Q: What does DFT (PBEsol) give for hexagonal Ti6SiC2 (P-6, No. 174)?
A: The calculated E_gap is 0.00 eV.

Q: What does DFT (PBEsol) give for hexagonal SnGaY (P6/mmm, No. 191)?
A: The mean atomic volume is 22.9 Å³ per atom.

Q: What does WC give for B19 PtMo (+0.5% uniaxial strain parallel to [100])?
A: The calculated E_gap is 0.00 eV.

Q: What does r²SCAN+rVV10 give for CoRh (Pnma)?
A: The magnetic moment is 1.47 μB per atom.

Task: estimate the r²SCAN+SOC result for tetragonal Al2Ta2Ti (P4/mbm, No. 127).
Answer: average DOS within approximately ±0.2 eV of the Fermi level 0.590 states/eV per atom

Task: estimate the DFT (PBEsol) result for orthorhombic GeSi4C (Imm2, No. 44).
Answer: ΔH_f 0.18 eV per atom

Q: What does PBEsol+DMFT give for HfTiAsB (P63mc) (on the lattice of HfTiAsP)?
A: The calculated E_gap is 0.00 eV.

Q: What does DFT-LDA give for tetragonal Pt2CoSc3 (P4/mmm, No. 123) (P = 12 GPa) (remark: doubtful)?
A: The magnetic moment is 0.01 μB per atom.